* monoclinic SnGe2N4 (P21/m, #11): PET-MAD-S 1.6+D3(BJ) (machine-learned potential) K_0 164 GPa
* monoclinic ordered In0.25Al0.75As (Cm, #8), (010) face, 6.1 Å film: HSE06@PBE E_vac − E_CBM 4.71 eV
* orthorhombic FeCoNi (Imm2, #44), (010) face, 7.0 Å film: MACE-MPA-0 (machine-learned potential) surface energy per unit area 2.46 J/m^2
* monoclinic SnPtS2Se2 (Pm, #6), atomically thin sheet, 2 layers: PBE+D3(BJ) (remark: doubtful) ionization potential (IP) 5.95 eV
* rhombohedral NaLiTa2O6 (R3, #146): GW (G₀W₀@PBEsol) theoretical energy band gap 4.92 eV
* TiFe, (110) film, about 12 Å thick: GGA-PBEsol length of lattice vector a 2.912 angstrom, b-axis length 4.119 angstrom, ⟨d_NN⟩ 2.470 angstrom, height difference Δz between the highest and lowest atoms 10.37 angstrom
* beta-NaFeO2-type lithium indium diselenide, (010) face, 8.6 Å film: PBE0@PBE E_vac − E_CBM 3.65 eV
* orthorhombic LiSiNO (Pca21, #29), (100) face, 7.9 Å film: HSE06@PBE theoretical smallest valence-to-conduction band gap at the same k-point 4.932 eV
* monoclinic Rb2GeSe3 (C2/m, #12), I(Se) defect (site 1 of 3), 5.56% I: optB88-vdW theoretical highest occupied to lowest unoccupied eigenvalue gap 0.185 eV
* trigonal ordered GaTe0.5Se0.5 (P3m1, #156), Ge(Ga) defect (site 4 of 4), 1 in 16: PBE+D3(BJ) length of lattice vector a 3.948 angstrom, lattice parameter c 16.15 angstrom, ⟨d_NN⟩ (dopant site, 4-fold coordination) 2.665 angstrom, ΔV/V (per-atom volumes) 0.247 %
* orthorhombic IrPd2 (Cmmm, #65), (010) face, 11.6 Å film: GGA-PBEsol theoretical energy band gap 0.00 eV
* cubic MoAl12 (Im-3, #204), (001) face, 11.3 Å film: MACE-MPA-0 (machine-learned potential) surface energy per unit area 1.25 J/m^2